Computed values

At the G0W0@ωB97X-D3(BJ)//ωB97X-D3(BJ) level, gaseous Ga(NHMe)3 (name: tris(methylamido)gallium) shows an EB of occupied level 1 (numbered from the HOMO, degenerate levels grouped) of 8.4 eV. At the G0W0@ωB97X-D3(BJ)//ωB97X-D3(BJ) level, gaseous BCl3(NCMe) (name: (acetonitrile)trichloroboron) shows an EB of occupied level 1 (numbered from the HOMO, degenerate levels grouped) of 10.3 eV, an EB of occupied level 2 (numbered from the HOMO, degenerate levels grouped) of 10.7 eV, an EB of occupied level 3 (numbered from the HOMO, degenerate levels grouped) of 11.3 eV, an EB of occupied level 4 (numbered from the HOMO, degenerate levels grouped) of 11.4 eV, an EB of occupied level 5 (numbered from the HOMO, degenerate levels grouped) of 13.5 eV and an EB of occupied level 6 (numbered from the HOMO, degenerate levels grouped) of 15.3 eV. According to G0W0@ωB97X-D3(BJ)//ωB97X-D3(BJ), gaseous AlEt2Cl (name: chlorodiethylaluminium) has an EB of occupied level 1 (numbered from the HOMO, degenerate levels grouped) of 9.8 eV. At the G0W0@ωB97X-D3(BJ)//ωB97X-D3(BJ) level, gaseous V(NEtMe) (name: (ethylmethylamido)vanadium) (remark: not checked against measurements) shows an EB of occupied level 1 (numbered from the HOMO, degenerate levels grouped) of 6.3 eV, an EB of occupied level 2 (numbered from the HOMO, degenerate levels grouped) of 7.2 eV, an EB of occupied level 3 (numbered from the HOMO, degenerate levels grouped) of 7.5 eV, an EB of occupied level 4 (numbered from the HOMO, degenerate levels grouped) of 8.1 eV, an EB of occupied level 5 (numbered from the HOMO, degenerate levels grouped) of 10.9 eV and an EB of occupied level 6 (numbered from the HOMO, degenerate levels grouped) of 12.3 eV. According to G0W0@ωB97X-D3(BJ)//ωB97X-D3(BJ), gaseous ZrPhCl3 (name: trichloro(phenyl)zirconium) (remark: not checked against measurements) has an EB of occupied level 1 (numbered from the HOMO, degenerate levels grouped) of 9.6 eV, an EB of occupied level 2 (numbered from the HOMO, degenerate levels grouped) of 10.3 eV, an EB of occupied level 3 (numbered from the HOMO, degenerate levels grouped) of 11.8 eV, an EB of occupied level 4 (numbered from the HOMO, degenerate levels grouped) of 12.0 eV, an EB of occupied level 5 (numbered from the HOMO, degenerate levels grouped) of 12.5 eV and an EB of occupied level 6 (numbered from the HOMO, degenerate levels grouped) of 12.5 eV. According to G0W0@ωB97X-D3(BJ)//ωB97X-D3(BJ), gaseous Ta(OH)4 (name: tetrahydroxotantalum) (remark: not checked against measurements) has an EB of occupied level 1 (numbered from the HOMO, degenerate levels grouped) of 6.7 eV, an EB of occupied level 2 (numbered from the HOMO, degenerate levels grouped) of 11.4 eV, an EB of occupied level 3 (numbered from the HOMO, degenerate levels grouped) of 11.8 eV, an EB of occupied level 4 (numbered from the HOMO, degenerate levels grouped) of 12.1 eV, an EB of occupied level 5 (numbered from the HOMO, degenerate levels grouped) of 12.3 eV and an EB of occupied level 6 (numbered from the HOMO, degenerate levels grouped) of 12.8 eV. At the G0W0@ωB97X-D3(BJ)//ωB97X-D3(BJ) level, gaseous Ti(NMe2) (name: (dimethylamido)titanium) (remark: not checked against measurements; a ground state's spin is unsure) shows an EB of occupied level 1 (numbered from the HOMO, degenerate levels grouped) of 6.3 eV, an EB of occupied level 2 (numbered from the HOMO, degenerate levels grouped) of 6.7 eV, an EB of occupied level 3 (numbered from the HOMO, degenerate levels grouped) of 7.1 eV, an EB of occupied level 4 (numbered from the HOMO, degenerate levels grouped) of 8.0 eV, an EB of occupied level 5 (numbered from the HOMO, degenerate levels grouped) of 10.8 eV and an EB of occupied level 6 (numbered from the HOMO, degenerate levels grouped) of 12.7 eV. At the G0W0@ωB97X-D3(BJ)//ωB97X-D3(BJ) level, gaseous NiH(dmap) (name: (1-dimethylamino-2-propoxo)hydridonickel) (remark: not checked against measurements) shows an EB of occupied level 1 (numbered from the HOMO, degenerate levels grouped) of 8.7 eV, an EB of occupied level 2 (numbered from the HOMO, degenerate levels grouped) of 9.2 eV, an EB of occupied level 3 (numbered from the HOMO, degenerate levels grouped) of 9.3 eV, an EB of occupied level 4 (numbered from the HOMO, degenerate levels grouped) of 9.6 eV, an EB of occupied level 5 (numbered from the HOMO, degenerate levels grouped) of 9.7 eV and an EB of occupied level 6 (numbered from the HOMO, degenerate levels grouped) of 10.2 eV. At the G0W0@ωB97X-D3(BJ)//ωB97X-D3(BJ) level, gaseous GeH3(NCO) (name: (isocyanato)germane) shows an EB of occupied level 1 (numbered from the HOMO, degenerate levels grouped) of 11.1 eV, an EB of occupied level 2 (numbered from the HOMO, degenerate levels grouped) of 13.4 eV, an EB of occupied level 3 (numbered from the HOMO, degenerate levels grouped) of 15.7 eV, an EB of occupied level 4 (numbered from the HOMO, degenerate levels grouped) of 15.9 eV and an EB of occupied level 5 (numbered from the HOMO, degenerate levels grouped) of 17.4 eV. According to G0W0@ωB97X-D3(BJ)//ωB97X-D3(BJ), gaseous W(CO)2(NH3) (name: amminedicarbonyltungsten) (remark: not checked against measurements) has an EB of occupied level 1 (numbered from the HOMO, degenerate levels grouped) of 6.3 eV, an EB of occupied level 2 (numbered from the HOMO, degenerate levels grouped) of 6.8 eV, an EB of occupied level 3 (numbered from the HOMO, degenerate levels grouped) of 6.9 eV, an EB of occupied level 4 (numbered from the HOMO, degenerate levels grouped) of 7.0 eV, an EB of occupied level 5 (numbered from the HOMO, degenerate levels grouped) of 7.5 eV and an EB of occupied level 6 (numbered from the HOMO, degenerate levels grouped) of 12.5 eV. According to G0W0@ωB97X-D3(BJ)//ωB97X-D3(BJ), gaseous LaH(NEtMe)2 (name: bis(ethylmethylamido)hydridolanthanum) (remark: not checked against measurements) has an EB of occupied level 1 (numbered from the HOMO, degenerate levels grouped) of 7.6 eV, an EB of occupied level 2 (numbered from the HOMO, degenerate levels grouped) of 8.0 eV, an EB of occupied level 3 (numbered from the HOMO, degenerate levels grouped) of 8.2 eV, an EB of occupied level 4 (numbered from the HOMO, degenerate levels grouped) of 10.0 eV, an EB of occupied level 5 (numbered from the HOMO, degenerate levels grouped) of 12.2 eV and an EB of occupied level 6 (numbered from the HOMO, degenerate levels grouped) of 12.3 eV. At the G0W0@ωB97X-D3(BJ)//ωB97X-D3(BJ) level, gaseous TaF5 (name: tantalum pentafluoride) (remark: not checked against measurements) shows an EB of occupied level 1 (numbered from the HOMO, degenerate levels grouped) of 15.4 eV, an EB of occupied level 2 (numbered from the HOMO, degenerate levels grouped) of 15.6 eV, an EB of occupied level 3 (numbered from the HOMO, degenerate levels grouped) of 16.5 eV, an EB of occupied level 4 (numbered from the HOMO, degenerate levels grouped) of 17.8 eV, an EB of occupied level 5 (numbered from the HOMO, degenerate levels grouped) of 17.9 eV and an EB of occupied level 6 (numbered from the HOMO, degenerate levels grouped) of 18.3 eV. At the G0W0@ωB97X-D3(BJ)//ωB97X-D3(BJ) level, gaseous Mn2(CO)10 (name: dimanganese decacarbonyl) (remark: not checked against measurements) shows an EB of occupied level 1 (numbered from the HOMO, degenerate levels grouped) of 7.9 eV, an EB of occupied level 2 (numbered from the HOMO, degenerate levels grouped) of 8.3 eV, an EB of occupied level 3 (numbered from the HOMO, degenerate levels grouped) of 9.1 eV, an EB of occupied level 4 (numbered from the HOMO, degenerate levels grouped) of 14.0 eV, an EB of occupied level 5 (numbered from the HOMO, degenerate levels grouped) of 14.6 eV and an EB of occupied level 6 (numbered from the HOMO, degenerate levels grouped) of 14.8 eV. At the G0W0@ωB97X-D3(BJ)//ωB97X-D3(BJ) level, gaseous BCl(OH) (name: chloro(hydroxo)boron) (remark: not checked against measurements) shows an EB of occupied level 1 (numbered from the HOMO, degenerate levels grouped) of 8.9 eV, an EB of occupied level 2 (numbered from the HOMO, degenerate levels grouped) of 12.4 eV, an EB of occupied level 3 (numbered from the HOMO, degenerate levels grouped) of 12.5 eV, an EB of occupied level 4 (numbered from the HOMO, degenerate levels grouped) of 12.7 eV, an EB of occupied level 5 (numbered from the HOMO, degenerate levels grouped) of 14.6 eV and an EB of occupied level 6 (numbered from the HOMO, degenerate levels grouped) of 15.3 eV. At the G0W0@ωB97X-D3(BJ)//ωB97X-D3(BJ) level, gaseous TaO2I (name: iododioxotantalum) (remark: not checked against measurements) shows an EB of occupied level 1 (numbered from the HOMO, degenerate levels grouped) of 10.3 eV, an EB of occupied level 2 (numbered from the HOMO, degenerate levels grouped) of 10.5 eV, an EB of occupied level 3 (numbered from the HOMO, degenerate levels grouped) of 10.9 eV, an EB of occupied level 4 (numbered from the HOMO, degenerate levels grouped) of 11.6 eV, an EB of occupied level 5 (numbered from the HOMO, degenerate levels grouped) of 12.2 eV and an EB of occupied level 6 (numbered from the HOMO, degenerate levels grouped) of 12.6 eV. At the G0W0@ωB97X-D3(BJ)//ωB97X-D3(BJ) level, gaseous GeMe3(NEtMe) (name: (ethylmethylamino)trimethylgermane) shows an EB of occupied level 1 (numbered from the HOMO, degenerate levels grouped) of 8.0 eV, an EB of occupied level 2 (numbered from the HOMO, degenerate levels grouped) of 10.6 eV, an EB of occupied level 3 (numbered from the HOMO, degenerate levels grouped) of 11.1 eV, an EB of occupied level 4 (numbered from the HOMO, degenerate levels grouped) of 12.3 eV, an EB of occupied level 5 (numbered from the HOMO, degenerate levels grouped) of 12.9 eV and an EB of occupied level 6 (numbered from the HOMO, degenerate levels grouped) of 13.7 eV.